DFT results

We ran r2SCAN on double perovskite Sr2CuTeO6 and found that its K_0 is 133 GPa. When Hf6Co8Be15 intermetallic (space group Fm-3m, No. 225) is calculated with r2SCAN, the mass per unit volume is 8.42 g/cc, the ΔE vs. competing phases is 111 meV per atom, the cohesive energy of the solid is 4.79 eV per atom and the DOS at the Fermi level is 0.64 per eV per atom.